Calculated properties

compound	system	theory	remark	result
α-quartz SiO₂(0001) with a geminal silanol density of 9.7 nm⁻²	etch step (*O)SiF3 + H2S(g) → *OH + SiF3(SH)(g) (H2S breaking the last Si-O back bond; once the site has reacted with 1 HF), 1.44 nm² surface cell	RPBE//r2SCAN+rVV10	r2SCAN+rVV10 missed its lab check on barriers	energy barrier from the adsorbed reactants to the transition state 2.22 eV; saddle-point energy relative to the separated-reactant asymptote 2.18 eV; E(TS) − E(adsorbed products) 1.90 eV
otherwise H-covered Si(110)	reaction GeH3SiH3(g) → GeH2SiH3* + H* (dissociative adsorption) at two bonded surface atoms (bare Si and bare Si), 1.25 nm² cell	HSE06-D3(BJ)//r2SCAN+rVV10 with a ωB97M-V cluster correction	r2SCAN+rVV10 missed its lab check on barriers	Ea (from the adsorbed state) 0.44 eV; saddle-point energy relative to the reactant asymptote -0.15 eV; reverse barrier 2.50 eV; overall energy barrier (largest rise from any state to a subsequent one) 0.44 eV
a-Si₃N₄ with an areal density of 4.3 per nm² for NH₂ and 4.3 per nm² for NH	reaction CF3C2H4SH → C3H4F3S* + H* (by S-H scission, opening one of the surface's Si-N bonds), 1.16 nm² supercell	optB88-vdW//r2SCAN+rVV10	r2SCAN+rVV10 missed its lab check on barriers; its edge-sharing tetrahedra may be unusually reactive; one patch of a glass that a learned potential made; the slab has a lower form	Ea from the adsorbed state 0.70 eV; ΔE‡ relative to the separated reactants -0.18 eV
clean Si(001)-2×1, with one Ge atom just under the site	reaction SiH3CH3(g) → SiH2CH3* + H* (dissociative adsorption) at the two atoms of one dimer (bare Si and bare Si), 2.36 nm² cell	RPBE//r2SCAN+rVV10	r2SCAN+rVV10 missed its lab check on barriers	activation barrier from the adsorbed state 0.21 eV; ΔETS with reactants at infinite separation as reference 0.28 eV; reverse barrier 1.95 eV; overall energy barrier (largest rise from any state to a later one) 0.28 eV
aminated m-HfO₂(001) (3.8 μ-NH₂ and 3.8 μ-OH per nm²)	reaction aniline → NHPh* + H* (by N-H scission), 1.06 nm² supercell	r2SCAN+rVV10	this method missed its lab check on barriers; the slab has a lower form	Ea from the adsorbed state 0.84 eV; ΔE‡ relative to the separated reactants -0.18 eV
clean GaAs(001)-c(4×4)α	reaction Zn(CH3)2(g) → ZnCH3* + CH3* (dissociative adsorption; ZnCH3 goes to the Ga atom and CH3 to the As atom) at the two atoms of one dimer (bare Ga and bare As), the dimer is the middle one of its block, 1.28 nm² cell	RPBE//r2SCAN+rVV10	r2SCAN+rVV10 missed its lab check on barriers; a barrierless path may exist; a lower path may exist	activation barrier from the adsorbed state 0.80 eV; ΔETS with reactants at infinite separation as reference 1.18 eV; Ea,rev (from an intermediate) 1.49 eV; overall energy barrier (largest rise from any state to a later one) 1.18 eV